Simulation summary

Compound & System & Theory & Force pulling the Ga back (at 98.93 fs) [eV/Å] & Force pulling the Ga back (at 121.38 fs) [eV/Å] & Force pulling the Ga back (at 146.64 fs) [eV/Å] \\
\hline
pristine GaN(10-10) & recoil ejection of Ga from the surface, individual trajectory of gallium recoiling perpendicularly outward from 0.26 Å below the slab's highest atom, initial kinetic energy 10.3 eV, 3 Ga–N bonds to the surface, 0 K, 0.99 nm² cell & r2SCAN molecular dynamics & 1.21 & 0.88 & 0.44 \\